Computed values

the reaction 1/2 [Cu(Me-amd)]2(g) → Cu(s) + CH3CHNCH3(g) + HCN(g) + 1/2 H2(g) (Me-amd: N,N'-dimethylacetamidinate) was studied in rev-vdW-DF2 (remark: this method missed its lab check, putting depositions too far uphill), where its free energy of reaction, ΔGr, at 200 °C and a partial pressure of 1 bar for each gas equals -0.34 eV, its free energy of reaction, ΔGr, at 300 °C and a partial pressure of 1 bar for each gas equals -0.65 eV and its free energy of reaction, ΔGr, at 400 °C and a partial pressure of 1 bar for each gas equals -0.97 eV.
Within harmonic transition-state theory on optB88-vdW//rev-vdW-DF2, the reaction Ti(N(CH3)2)2Cl2* + SiI3* → Ti(N(CH3)2)2Cl* + SiClI3* on Si/Ti-terminated C54-TiSi2(131) (axes a < b < c) (remark: the same calculation in rev-vdW-DF2 missed its lab check on barriers; close to its periodic image, so may depend on the cell's size; the barrier may be far too high, as the top wasn't joined to the reactant; no saddle, as the path falls straight to the products; a reactant or product has no intact minimum) is found to have a common logarithm of the rate constant of the forward reaction in s⁻¹ per site, at 200 °C and unit coverages of -1.4, a common logarithm of the rate constant of the forward reaction in s⁻¹ per site, at 300 °C and unit coverages of 1.2 and a common logarithm of the rate constant of the forward reaction in s⁻¹ per site, at 400 °C and unit coverages of 3.0.
Within r²SCAN+rVV10, MeOH adsorbed on α-quartz SiO2(10-10) with 7.6 vicinal silanols per nm² (coverage 0.76 per nm², intact) (remark: this method missed its lab check) is found to have an E_slab+ads − E_slab − E_ads,free of -0.75 eV.
BP (F-43m) with a substitutional tin concentration of 2.7×10²¹ cm⁻³ (6.25% of the boron sublattice) (periodic neutral impurities, r2SCAN lattice of the undoped host, spin-orbit coupling neglected) was studied in HSE06 on r²SCAN geometries (remark: this method missed its lab check), where its calculated electron-induced band gap change in the pristine host (jellium model, equal carrier density) equals -0.070 eV, its optical effective mass of the undoped host with the same number of electrons added in a jellium background equals 0.426 m0 and its bare free-carrier plasmon energy of the impurity-free host with the same number of added electrons in jellium equals 2.95 eV.
the gas-phase reaction Ru(EtCp)(dmpd) + Si(NH2)4 → Ru(dmpd)(NH2) + Si(NH2)3(cyclo[C(CH2CH3)CHCHCHCH]) (second reactant: a molecular model of an amino group; surface modeled: silicon nitride; dmpd: 2,4-dimethylpentadienyl) was studied in ωB97X-D3(BJ) (remark: another of the model's groups binds in the highest saddle, which may lie too low), where its entropy of the singlet transition state for step 1 of 2 relative to the separated reactants at 298 K and 1 bar equals -231.1 J/(mol K) and its zero-point energy contribution to the transition-state enthalpy relative to the separated reactants (singlet pathway, step 1 of 2) equals 15.3 kJ mol⁻¹.
Within rev-vdW-DF2, an ordered monolayer of the phosphonic acid C12H11O3P (R-PO(OH)2 → RPO3H* + ½ H2, R = biphenyl-4-yl) on Au(111) (clean surface) (surface density 4.58 molecules per nm², 2 in each cell) (remark: this kind of calculation missed its lab check; without the herringbone reconstruction) is found to have a monolayer height, measured from the uncoated surface's highest atom to the molecules' highest atom with H omitted of 11.7 Å.
anatase TiO2 (I41/amd) with Ce on 3.12% of the Ti sites (9.1×10²⁰ cm⁻³) (periodic array of neutral dopants, at the undoped r2SCAN lattice, no spin-orbit coupling) was studied in TASK on r²SCAN geometries (remark: the same calculation in HSE06 missed its lab check), where its calculated change in the gap between the host-like VBM and CBM on doping equals 0.051 eV.
polar orthorhombic (Pca21) HfO2 with Al on 3.12% of the cation sites and V on 3.12% of the cation sites (stress-free, one quasi-random Hf30AlVO64 cell, uniform polarization reversal through the tetragonal structure) was studied in PBEsol (remark: not checked against measurements; the tetragonal structure is distorted), where its switching barrier Eb equals 47.8 meV per formula unit, its energy difference between the reversed and initial states at fixed dopant positions equals 2.0 meV per formula unit and its c-axis spontaneous polarization, half the polarization change on switching equals 48.9 μC/cm².
Within PBEsol ΔSCF on r²SCAN+rVV10 geometries, a Si atom (bonded to 2 H and 2 Cl) of intact adsorbed SiH2Cl2 on AlN(0001) with 3/4 ML of F (1 ML = one per top-layer Al atom) (adsorbed at an areal density of 1.00/nm²) (remark: its lab check passed, but had no case like this; the slab has an unscreened polarization field; the slab's own field lowers the top's lines by roughly 0.55 eV against the substrate's; at best metastable, as a reacted form is lower; a bond of the surface opens) is found to have a Si 2p3/2 binding energy (referenced to the vacuum level of the adsorbate-free surface, calibrated to one measured line) of 108.77 eV.
Within transition-state theory on RPBE with PBEsol's prefactor, one Al adatom on the Rh(111) surface biaxially compressed by 3% (remark: not checked against measurements) is found to have a hopping rate per path in the easiest direction at 25 °C of 1.2e+10 s⁻¹, a hopping rate per path in the easiest direction at 100 °C of 3.8e+10 s⁻¹ and a hopping rate per path in the easiest direction at 250 °C of 1.4e+11 s⁻¹.
Within rev-vdW-DF2, COOH* on Ru(0001) at an acac precoverage of 2.5 nm⁻² (1.59 nm² cell, acac: acetylacetonate) (remark: this method missed its lab check on clean surfaces; the clean surface's cell may differ in width) is found to have a ΔE_ads relative to the clean surface (positive = weaker adsorption) of 0.12 eV.
Within r²SCAN, tetragonal (P42/nmc) Hf0.5Zr0.5O2 with Er on 6.25% of the cation sites and compensating vacancies on 1.56% of the O sites (clamped to the polar phase's (001) plane at +2% biaxial strain, in its own lowest orientation, one quasi-random Hf15Zr15Er2O63 cell) (remark: not checked against measurements; the tetragonal cell is distorted, and is tetragonal only on average) is found to have a shortest axis of the pseudocubic unit cell of 5.167 Å, a second-longest pseudocubic lattice parameter of 5.169 Å and a longest pseudocubic lattice parameter of 5.382 Å.
The etch step *OH + *OH → *O + H2O(g) (H2O forming from OH and a neighbouring OH; once the site has reacted with 2 HCl) on uncovered (010) surface of beta-phase Ga2O3 (1.37 nm² slab model) was studied in HSE06-D3(BJ)//r²SCAN+rVV10 (remark: not checked against measurements; other bonds change too; the initial surface may have a lower form; the surface is metastable, as it has a lower form), where its reaction energy (to the separated products, at the best site found) equals 2.27 eV.
Within LAK with a full core hole on r²SCAN geometries, an O atom (neighbours In at 2.12 Å (which has 5 O), In at 2.20 Å (6 O), In at 2.31 Å (6 O), In at 2.33 Å (5 O)) in a-InGaO (In:Ga = 2:1) (defect-free quenched configuration #1, spectral broadening 1 eV, measured ZnO peak used as the energy calibration standard) (remark: such values missed their lab check; a learned potential made the glass) is found to have an O K-edge absorption threshold (taken at a cross-section of 0.25 Mb) of 531.49 eV, a normalized first moment of the O K-edge XAS spectrum over 528–548 eV of 538.20 eV, an energy position of peak 1 of 3 in the O K-edge X-ray absorption near-edge structure of 533.0 eV, a position of the 2nd of 3 oxygen K-edge absorption peaks of 536.8 eV and a photon energy at the 3rd of 3 O K-edge absorption maxima of 545.6 eV.
Cl-saturated Ge(111) (one Cl bonded to each top Ge atom) after 6.4 Cl per nm² has been adsorbed (A = 1.25 nm² per surface cell) was studied in HSE06//r²SCAN+rVV10 (remark: a rebuilt layer, which a real surface needn't reach; r2SCAN+rVV10 missed its lab check on level shifts), where its energy of the highest occupied electronic state in the slab's upper half, with the vacuum level at zero equals -6.64 eV and its LUMO level of the upper half of the slab relative to vacuum equals -5.40 eV.
atomic Cl adsorbed on Si-terminated NiSi2(111) precovered with 15.6 Ni per nm² (1.15 nm² cell) was studied in r²SCAN+rVV10//rev-vdW-DF2 (remark: the same calculation in rev-vdW-DF2 missed its lab check on clean surfaces), where its chemisorption or physisorption energy (negative if bound) equals -3.31 eV and its ΔE_ads relative to the clean surface (positive = weaker adsorption) equals 0.36 eV.
the reactant complex of the gas-phase oxidative addition NbHCp2 + SiH2Cl2 → NbH2(SiHCl2)Cp2 (triplet electronic state) was studied in ωB97M-V//ωB97X-D3(BJ) (remark: not checked against measurements), where its H(298 K) − ΣH(free reactants, 298 K) equals -20.5 kJ mol⁻¹.
Within r²SCAN+rVV10, the reaction Si2Cl6 → SiCl3* + SiCl3* (dissociative adsorption; SiCl3 = trichlorosilyl) on clean (110) surface of InP (lateral cell area of 1.47 nm²) is found to have a new Si-P bond length in the product of 2.20 Å and a new Si-In bond length in the product of 2.62 Å.
An In atom (bonded to 5 O; 2.85 Å from the defect) at interstitial H (charge -1; as a hydroxyl; nearest metals Zn at 2.5 Å, Zn at 2.6 Å, Zn at 2.7 Å, Zn at 2.7 Å and Zn at 2.8 Å) in a-InZnO (In:Zn = 1:3) was studied in r²SCAN (remark: not checked against measurements; a learned potential made the glass; it may ionize in a larger cell; metals trap two of the electrons, and in HSE06 such forms are almost never as stable as charge +1; includes a lasting rearrangement of the glass; without the cell's charged background, about 0.2 eV higher per unit of positive charge; with the core hole its sign may differ), where its initial-state ΔBE(In 1s) vs. the In mean in the defect-free film equals -0.31 eV and its change in the atom's initial-state In 1s binding energy on introducing the defect equals 0.02 eV.
Within transition-state theory on PBEsol with r²SCAN+rVV10's prefactor, a single Cu adatom on Al(111) with Si in a quarter of its top layer (remark: not checked against measurements; the adatom is metastable, as it's lower once it enters or rearranges the surface; it's partly embedded in the top layer; the added element's arrangement is assumed; the prefactor is assumed, and may be tenfold off) is found to have a rate per path of the adatom exchange mechanism with a surface-layer atom at 25 °C of 4.9e+10 s⁻¹ and a rate per path of the adatom exchange mechanism with a surface-layer atom at 100 °C of 1.2e+11 s⁻¹.
the CH2C(CH)CH2* → CH2C(C)CH2* + H* step on the (001) face of Al/Cu-terminated η2-CuAl, indexed with b < c < a was studied in harmonic transition-state theory on RPBE//rev-vdW-DF2, where its log10 of the forward rate constant in s⁻¹ at 200 °C equals -2.7, its log10 of the forward rate constant in s⁻¹ at 300 °C equals 0.1, its log10 of the forward rate constant in s⁻¹ at 400 °C equals 2.1 and its log10 kb (s⁻¹ per site, unit coverages) at 300 °C equals 5.1.
Within r²SCAN+rVV10, an isolated Ti adatom on monolayer WS2 under 1.5% biaxial tensile strain (remark: this method missed its lab check on barriers) is found to have an adatom migration barrier for hopping in the most favourable direction of 0.457 eV.
Within HSE06, O interstitial near the HfO2–Ge(001) interface (1.1 Å into the Ge from interface 1, the upper (001) face of Ge against HfO2, bonded to 2 Ge at charge +2, bonded to 1 Ge + 1 Hf at charge -2) (remark: one site in one model; its rebonding leaves an atom further out short of a bond; its depth differs with its charge) is found to have a net spin magnetic moment in charge state -2 of 0.00 μ_B, a d_min of the O atom (bond to Ge, q = -2) of 1.743 Å and an IAO charge on the oxygen atom (q = -2) of -0.84 e.
Cl-doped wurtzite CdS (P6₃mc) with 6.25% of the S sites replaced by Cl (1.2×10²¹ cm⁻³) (periodically repeated neutral impurity, at the pure host's r2SCAN+rVV10 lattice constants, SOC not included) was studied in HSE06 on r²SCAN geometries (remark: not checked against measurements), where its Fermi velocity relative to that of the undoped band, corrected for supercell zone folding equals 1.01, its Bloch spectral weight of the unfolded band at the Fermi level EF equals 94 %, its relative Cl weight in the band's Fermi-surface states equals 4.3 % and its replaced-atom character of the undoped band at the Fermi surface equals 3.4 %.